HSE06 ΔSCF on r²SCAN+rVV10 geometries predicts that an N atom (in Cl2H3HfN2; bonded to 2 H, N and Hf) of the adsorbed product of the step N-HfCl3* + N2H4 → N-HfCl2(NHNH2)* + HCl (earlier: HfCl4 binds at N-H and loses Cl as HCl) on β-Si3N4(0001) with 6.0 NH2 and 6.0 NH per nm² (coverage 0.67 per nm²) (remark: its lab check passed, but had no case like this; the product may have lower forms) has a core-level N 1s binding energy (from the vacuum level of the adsorbate-free surface, calibrated to one measured line) of 404.21 eV and a core-level N 1s binding-energy shift (relative to the substrate's own line) of 3.77 eV.

r²SCAN+rVV10 predicts that tricarbonyl(trimethylenemethane)ruthenium adsorbed on a full inhibitor layer of trichloro(propyl)silane (bound by Si(nPr)Cl3 → SiC3H7Cl* + 2 Cl*; 1.3 per nm²) on pristine Ru(0001) (1.57 nm² cell) (remark: the inhibitors move aside, over an unknown barrier) has a shortest distance from the molecule's C to the surface's Ru of 2.40 Å, a height of the precursor's Ru above the undisturbed layer's top heavy atom of -1.6 Å and a net Bader charge of the adsorbed molecule of -0.06 e.

optB88-vdW//rev-vdW-DF2 predicts that a CH3 adlayer on the Al-terminated γ-TiAl(110) surface (1.37 nm² cell) (remark: not checked against measurements) has a mean adsorption energy per adsorbate (negative if bound) (0.7 per nm²) of -1.89 eV.

ωB97M-V//PBE0-D3(BJ) predicts that the gas-phase reaction Co2(CO)8 → 2 Co(CO)4 (remark: not checked against measurements; unsure, as CCSD(T) disagrees; the dimer is a loose pair) has a dissociation enthalpy at 298 K of 59.0 kJ/mol, a Gibbs energy of reaction at 298 K and 1 bar of -6 kJ/mol, a Gibbs energy of reaction at 500 K and 1 bar of -53 kJ/mol and a Gibbs energy of reaction at 700 K and 1 bar of -99 kJ/mol.

HSE06 hybrid DFT gives Si incorporated on the Hf sublattice (SiHf) in HfO2 in P4_2/nmc, tetragonal (remark: this charge state isn't settled) a distance from the Si atom to its nearest neighbour, O (charge +4) of 1.68 Å, a displacement of the Si atom from the lattice site (charge +4) of 0.11 Å, a distance from the Si atom to its nearest neighbour, O (charge 0) of 1.68 Å, a displacement of the Si atom from the lattice site (charge 0) of 0.00 Å, a distance from the Si atom to its nearest neighbour, O (charge -2) of 1.65 Å and a displacement of the Si atom from the lattice site (charge -2) of 0.11 Å.

r2SCAN meta-GGA gives F on C's site in 3C-SiC in F-43m (charge +3) (remark: rough, as a distortion around the defect is nearly unstable) a stretching force constant between F and Si (the nearest Si) of -0.6 eV/Å² and a stretching force constant between F and Si (the 2nd to 4th nearest Si) of -2.6 eV/Å².

r²SCAN+rVV10 predicts that an unsupported (111) nanosheet comprising 2 cationic layers of orthorhombic Pca21-Hf0.5Zr0.5O2 (polar axis c, Hf and Zr in alternate planes, 1×2 cell, with 1 × (O²⁻ added on the positive face and O²⁻ taken off on the negative face) per 91 Å² cell) (remark: not checked against measurements; it may have no barrier to the lower form; only metastable) has a mean bond length of O bound to 2 cations (at the polarization's negative face) of 2.00 Å, a mean Bader charge of O bound to 2 cations (at the polarization's negative face) of -1.26 e, a mean bond length of O bound to 3 cations (at the polarization's negative face) of 2.13 Å, a mean Bader charge of O bound to 3 cations (at the polarization's negative face) of -1.33 e, a mean bond length of O bound to 4 cations (at the polarization's negative face) of 2.18 Å and a mean Bader charge of O bound to 4 cations (at the polarization's negative face) of -1.33 e.

r2SCAN meta-GGA gives the (10-15) twin boundary in WC-type WC (remark: not checked against measurements; a lower structure may exist) a work of separation to the crystal's plain, relaxed faces of 6.75 J/m².

r²SCAN+rVV10//rev-vdW-DF2 gives the reaction MoO* → Mo* + O* on Mo(110) precovered with 7.1 C per nm² (1.12 nm² cell) (remark: the same calculation in rev-vdW-DF2 missed its lab check on clean surfaces' barriers; the surface itself rearranges; the layer rearranges into a higher form than its reference, and a lower one may exist; the layer has a lower arrangement that the search missed; the search may have missed a lower arrangement of the layer; may include a further rebuilding of the surface; only an estimate, as no saddle converged) an activation barrier from the adsorbed reactant of 0.96 eV.

r²SCAN+rVV10 predicts that benzotriazole adsorbed on methylated a-SiO2 (SiOCH model) with 2.8 Si-CH3 and 1.4 OH per nm² (1.45 nm² cell) (remark: one patch of a glass that a learned potential made; the slab may have a lower form) has a shortest distance from the molecule's N to the surface's H of 1.69 Å, a shortest distance from the molecule's H to the surface's O of 1.96 Å and a net Bader charge of the adsorbed molecule of 0.05 e.

LAK with a full core hole on r²SCAN geometries gives an O atom (of a hydroxyl; neighbours In at 2.09 Å (which has 5 O), In at 2.14 Å (6 O), In at 2.52 Å (7 O); H at 0.996 Å; 1.0 Å from the defect) at interstitial H (charge +1; as a hydroxyl; nearest metals Zn at 2.5 Å, In at 2.6 Å, In at 2.6 Å, In at 2.7 Å and Ga at 2.9 Å) in amorphous InGaZnO4 of low density (5.53 g/cm³) (1 eV broadening, energy scale calibrated to ZnO's measured peak) (remark: such values missed their lab check; a learned potential made the glass) an onset of the O K-edge absorption (where the cross-section reaches 0.25 Mb) of 532.88 eV, a centroid of the O K-edge absorption (over 528 to 548 eV) of 539.65 eV, a peak energy of the O K-edge absorption (1st of 2 peaks) of 534.1 eV and a peak energy of the O K-edge absorption (2nd of 2 peaks) of 539.9 eV.

r2SCAN meta-GGA gives an In atom (bonded to 6 O; 2.91 Å from the defect) at interstitial H (charge +1; as a hydroxyl; nearest metals Zn at 2.3 Å, Zn at 2.5 Å, In at 2.5 Å, In at 2.7 Å and In at 2.9 Å) in a-InGaZnO (In:Ga:Zn = 5:1:6) (remark: such values missed their lab check, which had only other elements; a learned potential made the glass) a quadrupole coupling C_Q of ¹¹⁵In of 150 MHz and a field-gradient asymmetry η of 0.39.

ωB97M-V/C-PCM//B3LYP-D4 with no outer waters predicts that [Zn(H2O)6]²⁺ + C3H4N2 ⇌ [Zn(C3H4N2)(H2O)5]²⁺ + H2O in water (ligand, in any protonation state: imidazole) (remark: the same calculation in ωB97M-V/SMD missed its lab check) has a log10 of the binding constant at 25 °C of 3.2.

ωB97M-V//ωB97X-D3(BJ) gives gaseous SnMe2(dmp) (name: (3-dimethylaminopropyl)dimethyltin) (remark: not checked against measurements) an adiabatic electron affinity (the anion is rearranged) of 1.53 eV.

rev-vdW-DF2 gives AlHI adsorbed on Al/Ni-terminated NiAl(110) a shortest bond from adsorbate Al to surface Ni of 2.33 Å, a shortest bond from adsorbate Al to surface Al of 2.81 Å, a shortest bond from adsorbate H to surface Ni of 1.56 Å, a Al-H bond length within the adsorbate of 1.87 Å and a Al-I bond length within the adsorbate of 2.48 Å.

r²SCAN+rVV10 predicts that brookite TiO2 with 1 Mg for Ti and 1 O vacancy in 16 formula units (lowest arrangement found, stress-free, space group P1) (remark: not checked against measurements; the brookite cell's phonons weren't tested) has a mean bond length of Ti of 1.934 Å, an effective coordination number of Ti of 5.6, a mean bond length of Mg of 1.994 Å and an effective coordination number of Mg of 5.

optB88-vdW//rev-vdW-DF2 gives RhCl(PF3)(ads) → RhCl(ads) + PF3(ads) on N-covered Rh(111), initial N coverage 6.0 atoms nm⁻² (1.01 nm² cell) (remark: the same calculation in rev-vdW-DF2 missed its lab check on clean surfaces' barriers; the layer rearranges into a lower form than its reference; the layer has a lower arrangement that the search missed) a reverse activation barrier from the separately adsorbed products of 1.26 eV.

r²SCAN-D4//ωB97X-D3(BJ) predicts that gaseous CrMe2 (name: dimethylchromium) (remark: not checked against measurements) has a vertical ionization energy of 7.90 eV, an adiabatic ionization energy (the cation is rearranged) of 6.74 eV, a vertical electron affinity of 0.22 eV, an adiabatic electron affinity of 0.76 eV and an anion vertical detachment energy of 1.80 eV.

LC-ωPBE-D3(BJ)/SMD//B3LYP-D4 gives the aqueous cleavage of the Ge-O bond of GeH2(GeH3)-OH (a cluster model of germanium) by HF with H3O⁺ (3 further explicit waters, etchant at 1 mol/L, its parts already together, associative path) (remark: this method missed its lab check; in ωB97M-V/SMD it lies below a neighboring minimum, so is no barrier from that side) a Gibbs energy of the first transition state relative to the separated reactants (Ge-F forms and H transfer, 25 °C) of 14.0 kJ/mol.

CCSD(T)//ωB97X-D3(BJ) gives electron-impact ion-pair formation from gas-phase P2H4 giving PH2PH⁺ and H⁻ (parent molecule: diphosphane) (remark: not checked against measurements) a thermochemical threshold energy at 0 K of 10.46 eV.

ωB97M-V//ωB97X-D3(BJ) predicts that the gas-phase dissociative electron attachment e⁻ + Fe(C4H6)(CO) → Fe(CO)⁻ + 1,3-C4H6 (ligand: butadiene) (remark: not checked against measurements; spin-contaminated) has a thermochemical threshold energy at 0 K of 1.36 eV.

ωB97M-V//PBE0-D3(BJ) gives the gas-phase reaction SiH4 + HF → SiH3F + H2 a reaction enthalpy at 298 K of -110.1 kJ/mol, a Gibbs energy of reaction at 298 K and 1 bar of -107 kJ/mol, a Gibbs energy of reaction at 500 K and 1 bar of -106 kJ/mol and a Gibbs energy of reaction at 700 K and 1 bar of -105 kJ/mol.

PBE0-D3(BJ)//ωB97X-D3(BJ) predicts that the gas-phase dissociation Zr(OtBu)2 → Zr(OtBu) + OtBu (remark: not checked against measurements) has a bond dissociation energy at 0 K of 5.03 eV.

r²SCAN ΔSCF predicts that an O atom (neighbours Zn at 1.85 Å (which has 4 O), In at 2.13 Å (6 O), In at 2.19 Å (6 O); 3.82 Å from the defect) at an O vacancy (charge 0; the missing O was bonded to 4 In; nearest metals In at 1.7 Å, In at 2.2 Å, In at 2.3 Å, In at 2.6 Å and Zn at 3.1 Å) in non-crystalline In-Zn oxide of metal composition In:Zn = 1:1 (remark: not checked against measurements; a learned potential made the glass; includes a lasting rearrangement of the glass) has a core-level O 1s binding-energy shift (relative to its element's mean in the defect-free film) of -0.52 eV.